* rutile titanium dioxide (P42/mnm, tetragonal), (0 0 1) surface, 4.4 Å film: r2SCAN meta-GGA surface energy 2.26 J/m^2 [experiment: TiO2 (rutile, P42/mnm): mean surface energy = 2.2 J/m² (anhydrous surface)]
* rhombohedral Cd8SSeTe6 (R3m, rhombohedral), neutral missing Cd atom (site 5 of 8), 48-atom cell, from the pure elements: DFT (PBEsol) formation energy 2.47 eV